Computed values

- clean (0001) surface of ruthenium, band of the bend of CH bonded to two C and two Ru (mixed with the bend of CH bonded to two C and Ru; the higher in wavenumber of 2 such; one mode per cell) at the reacting site before the step C5H5* → C5H4* + H* (earlier: Cp is adsorbed alone), cell area 1.0 nm²: rev-vdW-DF2 (remark: such values missed their lab check in r2SCAN+rVV10) harmonic wavenumber 875 cm-1
- TaC in Fm-3m, Be on C's site: PBEsol on r²SCAN geometries (remark: not checked against measurements) solution energy (against bulk Be and diamond) 1.83 eV
- NiSi in Pnma, MnP-type structure, axes b < a < c, in uniaxial strain normal to (001), lateral lattice held: r²SCAN stiffness of the softest long-wavelength acoustic wave (at 6% tensile strain) 28.8 GPa, stiffness of the softest long-wavelength acoustic wave (at 9% tensile strain) 23.8 GPa
- diamond cubic elemental silicon, In–Fe complex (In_Si–Fe_i), most stable configuration of each charge state: HSE relaxation volume (charge 0) 16.5 Å³, slope of the formation energy with tensile biaxial strain in the (001) plane (charge 0, minimum over orientations) -136 meV/%, slope of the formation energy with tensile biaxial strain in the (001) plane (charge 0, maximum over orientations) -109 meV/%, slope of the formation energy with tensile strain under uniaxial stress along [110] (charge 0, minimum over orientations) -64 meV/%, slope of the formation energy with tensile strain under uniaxial stress along [110] (charge 0, maximum over orientations) -41 meV/%
- amorphous In-Zn oxide (In:Zn = 2:1), O atom (bonded to 2 In and 1 Zn; 2.87 Å from the defect) at an O vacancy holding two H (charge +2; as one H on metal and a hydroxyl; the missing O was bonded to 4 In; nearest metals In at 1.9 Å, In at 2.4 Å, In at 2.5 Å, In at 2.9 Å and Zn at 3.5 Å): r²SCAN (remark: not checked against measurements; a learned potential made the glass; without the cell's charged background, about 0.2 eV higher per unit of positive charge; with the core hole its sign may differ) initial-state O 1s binding-energy shift (relative to its element's mean in the defect-free film) -0.10 eV, initial-state O 1s binding-energy shift (relative to the same atom without the defect) 0.08 eV
- Al(iPr-amd)Cl2 adsorbed on Al/Cu-terminated η2-CuAl(001) (axes b < c < a), iPr-amd: N,N'-diisopropylacetamidinate: optB88-vdW//rev-vdW-DF2 (remark: the same calculation in rev-vdW-DF2 missed its lab check on binding energies) harmonic free energy of adsorption at 10 Pa (200 °C) -0.30 eV, harmonic free energy of adsorption at 10 Pa (300 °C) 0.01 eV, harmonic free energy of adsorption at 10 Pa (400 °C) 0.32 eV
- Co at the Σ17 (410)[001] symmetric-tilt GB of fcc Cu, substitutional solute on the Cu site, 3.79 atoms nm⁻²: r²SCAN + Landauer transport (remark: this method missed its lab check on pure metals' clean boundaries; the functionals differ widely on the added resistance; what a magnetic solute adds depends strongly on the functional; may not be converged) specific resistance of one spin channel alone (spin up) 0.261 fΩ m², specific resistance of one spin channel alone (spin down) 0.383 fΩ m²
- In-Ga-Zn oxide (amorphous, 1:3:2 metal atomic ratio), O atom (bonded to 2 In, 1 Ga and 1 Zn; 3.69 Å from the defect) at an O vacancy (charge +2; the missing O was bonded to 1 In, 2 Ga and 1 Zn; nearest metals In at 2.1 Å, Zn at 2.3 Å, Ga at 2.4 Å, Ga at 2.4 Å and In at 2.8 Å): r²SCAN (remark: not checked against measurements; a learned potential made the glass; without the cell's charged background, about 0.2 eV higher per unit of positive charge; with the core hole its sign may differ) initial-state O 1s binding-energy shift (relative to its element's mean in the defect-free film) 0.00 eV, initial-state O 1s binding-energy shift (relative to the same atom without the defect) 0.19 eV
- the aqueous cleavage of the Sn-O bond of Sn(OH)3-OSn(OH)3 (a cluster model of SnO2) by H2PO4⁻, 3 further explicit waters, etchant at 1 mol/L, a path on which the metal first binds the new group: PBE0-D3(BJ)/SMD//B3LYP-D4 (remark: this method missed its lab check; rough, as its top isn't a saddle; the metal has fewer neighbors than in many solids, so may react far more easily than its film; the metal may hold too few waters; ωB97M-V's barriers on metals are below measured ones; forms with a further bridge, which can be much lower, were left out) log10 of the Eyring rate per bond in s⁻¹ (25 °C, 1 mol/L of etchant) 6.5
- NH2 on the (100) surface of iridium: r²SCAN+rVV10//rev-vdW-DF2 (remark: the same calculation in rev-vdW-DF2 missed its lab check) formation energy (against NH3(g) and H2(g)) -1.22 eV
- WO2(C4H3O5)(OH)²⁻ ion in water solution, octahedral, singlet, ligand bound by 1 alcohol O and 2 carboxyl O; ligand, in any protonation state: L-malate: B3LYP-D4/C-PCM with 12 explicit outer waters mean bond length from W to the ligand's alcohol O 1.975 Å, mean bond length from W to the ligand's carboxyl O 2.249 Å, mean bond length from W to oxo 1.751 Å, mean bond length from W to hydroxide 1.923 Å, number of hydrogen bonds donated to the outer waters 1, number of hydrogen bonds accepted from the outer waters 10
- nitrogen vacancy with added fluorine near the interface between Si3N4 and (001) silicon, d_int = 0.3 Å (in a-Si3N4, from interface #1): HSE (remark: one site in one model; the defect moves or rebonds away from this site) net spin moment (charge state +2) 0.00 μB, length of the F atom's shortest bond, to Si (charge state +2) 1.645 Å, intrinsic atomic orbital (IAO) charge of the F atom (charge state +2) -0.45 e
- Ga–N bond cleavage in GaCl2(H2O)-NH2 (a cluster model of GaN) by HCl in aqueous solution, microsolvated by 3 additional H2O, c(preassociated etchant) = 1 mol/L, entering ligand first adds to the metal center: ωB97M-V/SMD//B3LYP-D4 (remark: this method missed its lab check; the metal has fewer neighbors than in many solids, so may react far more easily than its film; the metal may hold too few waters; ωB97M-V's barriers on metals are below measured ones) gas-phase electronic part of the Gibbs energy barrier at 25 °C 35.0 kJ/mol, continuum solvation part of the Gibbs energy barrier at 25 °C 17.4 kJ/mol, zero-point part of the Gibbs energy barrier at 25 °C -8.6 kJ/mol, thermal enthalpy part of the Gibbs energy barrier at 25 °C 0.0 kJ/mol, entropic (-TΔS) part of the Gibbs energy barrier at 25 °C -2.0 kJ/mol
- vitreous La2Si2O7, reaction Si-O + HF → Si-F + H-O of one molecule with one Si-O bond, single site chosen for a low-energy product: bond length 1.64 Å, Si under attack bound to 4 O, departing O bound to 1 Si and 2 La with angles of 96° and 108° to that bond: transition-state theory on r²SCAN+rVV10 (remark: not checked against measurements; a learned potential made the glass; other bonds change too; the search is unsure in glasses with a metal; the highest of 2 saddles; rough, as the saddle's unstable mode wasn't resolved; a higher saddle may lie on the way; no tunnelling or back reaction) log10 of the rate per bond in s⁻¹ (in equilibrium with the gas at 1 bar, 400 °C) 2.9, log10 of the rate per bond in s⁻¹ (in equilibrium with the gas at 1 bar, 900 °C) 3.9
- H diffusion along the Σ5 (310)[001] symmetric tilt grain boundary in bcc W: RPBE (remark: the same calculation in r2SCAN missed its lab check) migration barrier of the interstitial H (along [001]) 0.35 eV, migration barrier of the interstitial H (along [1-30]) 0.61 eV
- amorphous Ga-Zn oxide (Ga:Zn = 1:5), O atom (bonded to 1 Ga and 3 Zn; 3.36 Å from the defect) (the higher in coupling of 2 such) at an O vacancy (charge +2; the missing O was bonded to 2 Ga and 1 Zn; nearest metals Ga at 1.9 Å, Zn at 2.2 Å, Zn at 3.3 Å, Zn at 3.5 Å and Zn at 3.5 Å): HSE06 on r²SCAN geometries (remark: such values missed their lab check; a learned potential made the glass; includes a lasting rearrangement of the glass) quadrupole coupling C_Q of ¹⁷O 2.61 MHz